crystal, symmetry, method, result
Sc6CuAuIn4, "I4/mmm, #139", HSE, electronic density of states near the Fermi level (within about 0.4 eV) 0.476 states/eV per atom; Sc3AuIn2–Sc3CuIn2 mixing energy (P4/mmm endmembers as reference) -3.729 meV atom⁻¹
Cu3O, "P-31m, #162", r²SCAN, electronic density of states near the Fermi level (within about 0.4 eV) 0.239 states/eV per atom; ω_max(Γ) of the simulation cell 437.2 1/cm
La6SbAs2Te3, C2/m, GGA-PBEsol, electronic density of states near the Fermi level (within about 0.4 eV) 0.457 states/eV per atom; Voigt–Reuss–Hill shear modulus 33.86 GPa; Hill Young's modulus E_H 86.55 GPa; ω_max(Γ) of the simulation cell 169.1 1/cm; La2AsTe–La2SbTe mixing energy (P4/mmm endmembers as reference) -1.481 meV atom⁻¹; ν_VRH 0.278
Mn2AlSi, "Immm, #71", optB88-vdW+SOC, electronic density of states near the Fermi level (within about 0.4 eV) 0.629 states/eV per atom; maximum local spin moment 1.927 μB; maximum on-site orbital magnetic moment (absolute value) 0.025 μB